r2SCAN gives ReCsF₆(112̄0) surface (R3̄, no. 148) (t_film = 4.0 Å) a maximum site-projected spin moment of 1.101 Bohr magnetons.
r2SCAN predicts that VTiO₄ (P2₁/m, no. 11) has a maximum site-projected spin moment of 0.782 Bohr magnetons.
HSE06 predicts that the (010) surface of Na2US3 (C2/m) (5.9 Å film) has a maximum site-projected spin moment of 1.842 Bohr magnetons.
r²SCAN+SOC predicts that Mn₂RbCsBr₆ (P6̄m2, no. 187) (remark: not the ground state) has a maximum site-projected spin moment of 4.501 Bohr magnetons and a maximum absolute local orbital moment of 0.006 Bohr magnetons.
PBEsol gives V₂CaO₅ (Pmmn, no. 59) (remark: doubtful) a maximum site-projected spin moment of 0.625 Bohr magnetons.
Hartree-Fock predicts that the neutral point defect Asᵢ in Ga₆NP₂As₃ (C2, no. 5) (36-atom supercell) has a maximum site-projected spin moment of 0.187 Bohr magnetons.
HSE06 predicts that Al₅CoRh₄(101) surface (P4/mmm, no. 123) (t_film = 11.6 Å) has a maximum site-projected spin moment of 1.422 Bohr magnetons.
HSE06 predicts that Ni₃CoFe(100) surface (I4mm, no. 107) (t_film = 3.7 Å) has a maximum site-projected spin moment of 3.323 Bohr magnetons.